First-principles data

Task: estimate the ωB97M-V//ωB97X-D3(BJ) result for the gas-phase ion-pair formation e⁻ + ReO2H → Re(O)H⁺ + O⁻ + e⁻ (remark: not checked against measurements; a ground state's spin is unsure).
Answer: 0 K thermochemical threshold energy 13.74 eV

Q: What does PBEsol on HSE06 geometries give for interstitial O in wurtzite GaN [P63mc] (charge -1, spin 1/2, about Cs symmetry, nucleus: Ga with 4 N at 1.83 to 1.97 Å, 1.83 Å from the atom with the most spin) (remark: this charge is never the stable one; the sign means little, as η is near 1)?
A: The ⁶⁹Ga quadrupole coupling constant is -23.2 MHz.

Task: estimate the transition-state theory with Eckart tunneling on ωB97M-V//ωB97X-D3(BJ) result for the ligand-exchange pathway from MoO2Br2 + SiCl4 to MoO2BrCl + SiBrCl3 in the gas phase (remark: not checked against measurements).
Answer: log10 of the high-pressure-limit rate constant (cm³ molecule⁻¹ s⁻¹) at 100 °C -33.4, log10 of the high-pressure-limit rate constant (cm³ molecule⁻¹ s⁻¹) at 200 °C -29.5, log10 of the high-pressure-limit rate constant (cm³ molecule⁻¹ s⁻¹) at 300 °C -27.0 and log10 of the high-pressure-limit rate constant (cm³ molecule⁻¹ s⁻¹) at 400 °C -25.2

Task: estimate the ωB97X-D3(BJ) result for gaseous RuH(PF3)3⁻ (singlet, anion of: hydridotris(trifluorophosphine)ruthenium).
Answer: zero-point vibrational energy 1.042 eV

Q: What does HSE06 on r²SCAN geometries give for an In atom (neighbours O at 2.03, 2.04, 2.11 and 2.12 Å; nearest metal Ga at 3.39 Å; 3.14 Å from the defect) at interstitial H (charge 0; as H on metal; nearest metals Zn at 1.8 Å, Zn at 1.8 Å, In at 2.7 Å, Ga at 2.9 Å and In at 3.1 Å) in InGaZnO4 in a low-density amorphous state at 4.75 g/cm³ (remark: a learned potential made the glass; the structure isn't a minimum in HSE06; this method's Ga and In couplings were 30 to 70% too small in two measured radicals; the isotropic part lacks core polarization; this form is never the stable one in HSE06)?
A: The A_iso(¹¹⁵In) is -50.2 MHz, the principal hyperfine parameter Aii of ¹¹⁵In (smallest in magnitude) is -49.8 MHz, the principal ¹¹⁵In hyperfine coupling constant of intermediate magnitude is -50.1 MHz and the strongest principal hyperfine coupling to the indium-115 nucleus is -50.7 MHz.

Task: estimate the r²SCAN on HSE06 geometries result for silicon-site phosphorus neighboring a silicon vacancy defect (PSi–VSi) in 4H-SiC (4H polytype, charge 0, spin 3/2, on the hexagonal site of Si and the quasi-cubic site of Si, about Cs symmetry, nucleus: Si with 4 C at 1.83 to 1.91 Å, 1.83 Å from the atom with the most spin) (remark: the isotropic part lacks core polarization).
Answer: ²⁹Si isotropic hf coupling (Axx + Ayy + Azz)/3 10.2 MHz and anisotropic HF interaction constant b for ²⁹Si (defined by A∥ = a + 2b) -0.17 MHz

Task: estimate the RPBE//rev-vdW-DF2 result for Ti(NH2)Cl2 adsorbed on N/Ti-terminated TiN(100) (remark: the same calculation in rev-vdW-DF2 missed its lab check).
Answer: formation energy relative to Ti(s), HCl(g), NH3(g) and H2(g) -3.84 eV

Q: What does HSE06 give for interstitial W in 1T-HfS2 [P-3m1] (with the pure elements as reservoirs) (remark: a lower state may be missing; a hybrid suits this metal reservoir poorly; not checked against measurements)?
A: The formation energy with the Fermi level at midgap is 0.77 eV, the preferred defect charge q with the electron chemical potential at mid-gap is 2 e, the formation energy at the VBM for charge state +3 is -1.95 eV, the formation energy at the VBM for charge state +2 is -1.06 eV and the formation energy at the VBM for charge state +1 is 0.62 eV.

Q: What does rev-vdW-DF2 give for the reaction SiO* → O* + Si* on Ru(0001) (remark: this method missed its lab check)?
A: The ETS − EIS, with the adsorbed reactant as initial state is 0.57 eV and the apparent activation energy relative to the gas-phase reactant is -2.21 eV.

Q: What does B2GP-PLYP-D3(BJ)//ωB97X-D3(BJ) give for the gas-phase dissociative ionization e⁻ + FeCpH(CO)2 → FeH(CO)2 + Cp⁺ + 2 e⁻ (remark: not checked against measurements; the double hybrid and the other functionals disagree; a ground state's spin is unsure; spin-contaminated)?
A: The 0 K thermochemical threshold energy is 13.63 eV.

Task: estimate the transition-state theory on RPBE//r²SCAN+rVV10 result for the reaction Ta-O-H* + HfCl4 → Ta-O-HfCl3* + HCl (next cycle's ligand exchange; following O-H* + TaCl5 → O-TaCl4* + HCl and then O-TaCl4* + H2O → O-TaCl3(OH)* + HCl and then O-TaCl3(OH)* + H2O → O-TaCl2(OH)2* + HCl and then O-TaCl2(OH)2* + H2O → O-TaCl(OH)3* + HCl and then O-TaCl(OH)3* + H2O → O-Ta(OH)4* + HCl; the grafted Ta is bonded to one O and one OH of the surface) on low-cristobalite SiO2(101) with 4.9 single silanol groups per square nanometre (in-plane supercell area 1.63 nm²) (remark: r2SCAN+rVV10 missed its lab check on barriers; a higher saddle may lie on the way; the products lie above the transition state).
Answer: log10 of the rate constant in s⁻¹ from the adsorbed state at 100 °C -0.9, log10 of the rate constant in s⁻¹ from the adsorbed state at 200 °C 1.9, log10 of the rate constant in s⁻¹ from the adsorbed state at 300 °C 3.8 and log10 of the rate constant in s⁻¹ from the adsorbed state at 400 °C 5.1

Task: estimate the transition-state theory on optB88-vdW//r²SCAN+rVV10 result for the reaction O-H* + Ti(NMe2)4 → O-Ti(NMe2)3* + HNMe2 (Ti(NMe2)4 = tetrakis(dimethylamido)titanium) at a full inhibitor layer of aniline (bound by aniline + OH* → C6H6N* + H2O; 2.7 per nm²) on amorphous TiO2 with 4.1 OH/nm² (supercell area 1.46 nm², p_gas = 10 Pa) (remark: not checked against measurements; a surface atom is drawn up, over an unknown barrier; one patch of a glass that a learned potential made; the top may be a constrained point on the way into the layer; with estimated vibrations).
Answer: log10(r_net / s⁻¹) per site at 150 °C, competing reactions neglected 0.8, log10(r_net / s⁻¹) per site at 250 °C, competing reactions neglected 1.2 and log10(r_net / s⁻¹) per site at 350 °C, competing reactions neglected 0.0

Q: What does r2SCAN give for Mn at the Cu(111)/TiN(111) coincidence interface with N-terminated TiN (0.66 nm² of interface per solute atom, surface cell ratio 4:3, relative rotation 30°, residual TiN strain -2.4% / -2.4%) (remark: not checked against measurements; an idealized interface, with no sites tried inside the TiN)?
A: The solute segregation energy to the free TiN fracture surface relative to a substitutional site in bulk Cu (negative if bound) is -1.75 eV.

Task: estimate the rev-vdW-DF2 result for the reaction TiBr4(g) + 3/2 SiH4(g) → TiSi(s) + 1/2 SiBr2(g) + 3/2 H2(g) + 3 HBr(g) (remark: this method missed its lab check, putting depositions too far uphill).
Answer: reaction energy (electronic) 3.02 eV, ΔG_rxn (200 °C, each gas at 1 bar) 1.44 eV, ΔG_rxn (300 °C, each gas at 1 bar) 1.14 eV and ΔG_rxn (400 °C, each gas at 1 bar) 0.84 eV

Q: What does r2SCAN give for V_O near the a-Al2O3/a-In3GaZn2O8 interface (d = 2.0 Å from interface 1 into a-Al2O3, first shell 2 Al / 1 In, EF = EV (a-In3GaZn2O8), μ ref. O2 molecule) (remark: one site in one model; includes a wider rearrangement of the stack; not converged with the cell's size; not checked against measurements)?
A: The E_form(q = +1) is 3.39 eV and the E_form(q = 0) is 4.77 eV.

Task: estimate the scalar-relativistic Hartree-Fock result for an isolated pair of neutral H and Cd atoms (lowest electronic state found, head-on collision, by centre-of-mass energy) (remark: not checked against measurements).
Answer: closest-approach distance at 1 eV 1.335 Å, closest-approach distance at 3 eV 1.194 Å, closest-approach distance at 10 eV 0.972 Å, closest-approach distance at 30 eV 0.741 Å, closest-approach distance at 100 eV 0.517 Å and closest-approach distance at 300 eV 0.3505 Å

Q: What does LC-ωPBE-D3(BJ)/SMD//B3LYP-D4 give for NH2O⁻-induced splitting of SiF3-OSiH3 (SiO2 model cluster) at its Si–O bond under aqueous conditions (1 M etchant, 3 more waters treated explicitly, associative channel) (remark: this method missed its lab check)?
A: The Gibbs free energy of TS4 (Si–O bond formation) relative to the separated reactants at 25 °C is -47.6 kJ/mol, the G(INT4, adduct) − G(separated reactants) at 25 °C is -78.7 kJ/mol, the Gibbs energy of the fifth transition state relative to the separated reactants (Si-O breaks and H transfer, 25 °C) is -30.5 kJ/mol and the Gibbs free energy of the product complex relative to the separated reactants at 25 °C is -65.8 kJ/mol.

Task: estimate the r²SCAN-D4/SMD//B3LYP-D4 result for the reaction of water with GeH(GeH3)2-H (a cluster model for germanium) that breaks the Ge-H bond in aqueous solution (extra explicit H2O: 3, medium: pure water, mechanism: direct with no adduct) (remark: this method missed its lab check; the change with temperature is unreliable; ωB97M-V's barriers for Ge and SiGe are far above those from measured etch rates).
Answer: log₁₀(k_TST/s⁻¹) per bond (pure H₂O, 80 °C) -13.3 and log₁₀(k_TST/s⁻¹) per bond (pure H₂O, 160 °C) -10.1

Task: estimate the scalar-relativistic Hartree-Fock result for the isolated neutral Pd–In diatomic system (lowest electronic state found, relative to the separated-atom limit) (remark: not checked against measurements).
Answer: pair interaction energy at an interatomic distance of 1.4 Å 47.32 eV, pair interaction energy at an interatomic distance of 1.5 Å 30.31 eV, pair interaction energy at an interatomic distance of 1.6 Å 19.16 eV, pair interaction energy at an interatomic distance of 1.8 Å 7.195 eV, pair interaction energy at an interatomic distance of 2 Å 2.174 eV and pair interaction energy at an interatomic distance of 2.2 Å 0.159 eV

Task: estimate the HSE06 on r²SCAN+rVV10 geometries result for a T-phase (P42/nmc) HfO2 (001) film with 5 layers of metal ions and vacuum on both sides (Miller indices referred to a 3.6 × 3.6 × 5.2 Å cell, clean surface) (remark: not checked against measurements; it may have no barrier to the lower form; only metastable; the k-mesh can miss a band edge).
Answer: Eea relative to the bulk conduction-band edge (mean of both sides) 2.76 eV

Q: What does r²SCAN+rVV10//PBE0-D3(BJ) give for the gas-phase reaction Ir(CH2CHCH2)(CO)3 → Ir(CO)3 + CH2CHCH2 (remark: not checked against measurements)?
A: The ΔH_298K of reaction is 248.8 kJ/mol.

Q: What does optB86b-vdW on r²SCAN geometries give for silver diffusion via vacancies in Cu-Al compound CuAl2 [I4/mcm] (substitutional on the Al site, paired with V_Al) (remark: not checked against measurements)?
A: The impurity–vacancy binding energy (positive if attractive) is 0.36 eV.

Q: What does optB88-vdW//rev-vdW-DF2 give for the reaction between surface-bound HI and O that leaves OH and I adsorbed on a δ-Ni2Si(100) surface terminated by nickel (Miller indices for b < a < c) (remark: the same calculation in rev-vdW-DF2 missed its lab check)?
A: The E_act vs. separately adsorbed reactants is 0.03 eV.

Task: estimate the ωB97M-V/SMD//B3LYP-D4 result for the second intermediate in the aqueous cleavage of the Si-N bond of SiH(OH)2-NHSiH3 (a cluster model of silicon nitride) by HF2⁻ (3 further explicit waters, etchant at 1 mol/L, associative path; at this point: adduct).
Answer: Si-N Wiberg bond order (bond to the leaving group) 0.38, IAO net charge q(Si) of the central atom 1.66 e, partial charge on the leaving nitrogen from intrinsic atomic orbital analysis -0.95 e and Si-F WBO (newly formed bond) 0.50

Q: What does r2SCAN give for monoclinic ZrO2, space group P21/c, doped with lanthanum (6.25% of cation sites) and containing 1.56% compensating oxygen vacancies (Zr30La2O63 SQS supercell, one configuration, matched to the polar phase's (001) plane at -2% biaxial strain, own lowest-energy orientation) (remark: not checked against measurements)?
A: The shortest axis of the pseudocubic unit cell is 4.997 Å, the intermediate pseudocubic lattice parameter is 5.211 Å and the long-axis lattice parameter of the pseudocubic cell is 5.409 Å.

Q: What does transition-state theory on ωB97M-V//r²SCAN+rVV10 give for the reaction Hf(NEtMe)4 → Hf(NEtMe)3* + NEtMe* (with further changes of bonds; Hf(NEtMe)4 = tetrakis(ethylmethylamido)hafnium) on hydroxylated m-ZrO2(-111) with 4.5 bridging OH/nm² (supercell area 1.33 nm², p_gas = 10 Pa) (remark: r2SCAN+rVV10 missed its lab check on sticking probabilities; a higher saddle may lie on the way; an upper limit; includes a rearrangement of the surface; no saddle was found; other bonds change too)?
A: The log10(r_net / s⁻¹) per site at 150 °C, competing reactions neglected is 4.1, the log10(r_net / s⁻¹) per site at 250 °C, competing reactions neglected is 4.1, the log10(r_net / s⁻¹) per site at 350 °C, competing reactions neglected is 4.0 and the log10(r_net / s⁻¹) per site at 450 °C, competing reactions neglected is 4.0.

Q: What does r²SCAN molecular dynamics give for one impact of a neutral 48 eV Ar atom on graphite (0001) (θ = 0° from the surface normal, impact parameters b1 = 0.08 Å and b2 = 1.36 Å (both top-layer C), T_slab = 0 K, depth = 0 at the topmost host atom, negative above) (remark: one trajectory, not a mean)?
A: The depth z of the projectile 0.9 fs into the simulation is -3.42 Å, the depth z of the projectile 5.1 fs into the simulation is -2.77 Å, the depth z of the projectile 9.4 fs into the simulation is -2.12 Å, the depth z of the projectile 14 fs into the simulation is -1.48 Å, the depth z of the projectile 18.3 fs into the simulation is -0.98 Å and the depth z of the projectile 20.5 fs into the simulation is -0.80 Å.

Q: What does scalar-relativistic CCSD(T) give for the isolated neutral Si–Y diatomic system (lowest electronic state found, relative to the separated-atom limit) (remark: not checked against measurements; less sure, as one determinant describes the pair poorly)?
A: The pair interaction energy at an interatomic distance of 1.5 Å is 13.49 eV and the pair interaction energy at an interatomic distance of 1.6 Å is 8.533 eV.

Task: estimate the RPBE//r²SCAN+rVV10 result for the ligand transfer F* + SiCl4 → Cl* + SiFCl3, which hands Cl to a top Hf atom (originally bonded to 6 F) on HfF4(100) (1.52 nm² cell) (remark: r2SCAN+rVV10 missed its lab check on barriers).
Answer: Ea from the adsorbed state 0.80 eV, TS energy relative to separated reactants 1.44 eV, reverse activation energy from the adsorbed products 0.61 eV and overall energy barrier, desorption included (largest energy rise from any state to any later state) 1.44 eV

Q: What does r2SCAN give for an In atom (bonded to 5 O at 2.01 to 2.25 Å) in amorphous In-Ga-Zn-O (In:Ga:Zn = 4:1:1) (defect-free quenched configuration #1) (remark: such values missed their lab check, which had only other elements; a learned potential made the glass; the sign means little, as η is near 1)?
A: The C_Q (e²qQ/h) of ¹¹⁵In is -329 MHz and the EFG asymmetry parameter η is 0.94.

Q: What does r²SCAN+rVV10 give for a neutral P atom on N's site in bare AlN (11-20) surface (A_cell = 1.07 nm²)?
A: The mean length of the P atom's bonds to the host (in the top atomic layer) is 2.33 Å, the mean length of the P atom's bonds to the host (in the second atomic layer) is 2.23 Å, the mean length of the P atom's bonds to the host (in the third atomic layer) is 2.21 Å, the mean length of the P atom's bonds to the host (in the fourth atomic layer) is 2.19 Å and the mean length of the P atom's bonds to the host (in the fifth atomic layer) is 2.19 Å.

Task: estimate the HSE06 ΔSCF on r²SCAN geometries result for a Ga atom (neighbours O at 1.81, 1.85, 1.89 and 1.92 Å; nearest metal Ga at 3.08 Å; 2.67 Å from the defect) at interstitial H (charge +1; as a hydroxyl; nearest metals Ga at 2.5 Å, Ga at 2.6 Å, In at 2.7 Å, Ga at 2.7 Å and In at 2.9 Å) in amorphous InGaO_x (In/Ga = 1/2) (remark: not checked against measurements; a learned potential made the glass; includes a lasting rearrangement of the glass; without the cell's charged background, about 0.2 eV higher per unit of positive charge).
Answer: ΔBE(Ga 2p) relative to the Ga mean in the defect-free film 0.38 eV